According to PET-OMat-S (machine-learned potential), TaV3CN (space group Cm) has a GH of 108.1 GPa, a Hill-averaged Young's modulus of 279.9 GPa, a Poisson's ratio from the Hill-averaged bulk and shear moduli of 0.295, a longitudinal wave velocity of the polycrystalline aggregate of 6.585 km/s, a transverse sound velocity vt of the polycrystalline aggregate of 3.549 km/s and a Debye temperature derived from elastic moduli of 521.0 K.
At the MACE-MPA-0 (machine-learned potential) level, Fe3CoPt2 (space group P4/mmm) shows a GH of 81.85 GPa, a Hill-averaged Young's modulus of 216.3 GPa, a C11 of 335.3 GPa, a C12 of 88.92 GPa, a C13 of 176.2 GPa and a C33 of 262.8 GPa.
At the PET-OMat-S (machine-learned potential) level, YSc2Pt6Pd3 (space group #12) shows a GH of 69.71 GPa, a Hill-averaged Young's modulus of 183.6 GPa, a max. Γ phonon freq. (computed cell) of 221.4 cm^-1, a ΔE_mix vs. P4/mmm YPt2Pd and P4/mmm ScPt2Pd of 8.789 meV per atom, a Poisson's ratio from the Hill-averaged bulk and shear moduli of 0.317 and a longitudinal wave velocity of the polycrystalline aggregate of 4.316 km/s.
At the PET-OMAD-S (machine-learned potential) level, ScGa2N3 (space group Imm2) shows a GH of 63.42 GPa, a Hill-averaged Young's modulus of 168.5 GPa, a Poisson's ratio from the Hill-averaged bulk and shear moduli of 0.329, a longitudinal wave velocity of the polycrystalline aggregate of 6.981 km/s, a transverse sound velocity vt of the polycrystalline aggregate of 3.526 km/s and a Debye temperature derived from elastic moduli of 510.1 K.
At the PET-OMAD-S (machine-learned potential) level, Si2Te3S (space group C2) (remark: doubtful: it relaxed to a cell whose proportions differ from the given one's by over 8%) shows a GH of 12.21 GPa, a Hill-averaged Young's modulus of 29.18 GPa, a max. Γ phonon freq. (computed cell) of 464.8 cm^-1, a Poisson's ratio from the Hill-averaged bulk and shear moduli of 0.195, a longitudinal wave velocity of the polycrystalline aggregate of 2.689 km/s and a transverse sound velocity vt of the polycrystalline aggregate of 1.656 km/s.
At the r²SCAN level, ZrTe (zirconium monotelluride) (space group #129) shows a GH of 30.46 GPa, a Hill-averaged Young's modulus of 73.15 GPa, a C11 of 142.5 GPa, a C12 of 67.47 GPa, a C13 of 14.08 GPa and a C33 of 27.14 GPa.
At the SevenNet-0 (machine-learned potential) level, CsTaOCl4 (space group #5) shows a GH of 5.94 GPa, a Hill-averaged Young's modulus of 15.10 GPa, a Poisson's ratio from the Hill-averaged bulk and shear moduli of 0.272, a longitudinal wave velocity of the polycrystalline aggregate of 2.224 km/s, a transverse sound velocity vt of the polycrystalline aggregate of 1.246 km/s and a Debye temperature derived from elastic moduli of 134.0 K.
According to EAM (force field), MoPdNi4 (space group #216) has a GH of 65.68 GPa, a Hill-averaged Young's modulus of 173.4 GPa, a C11 of 233.8 GPa, a C12 of 124.2 GPa, a C44 of 74.16 GPa and a Poisson's ratio from the Hill-averaged bulk and shear moduli of 0.320.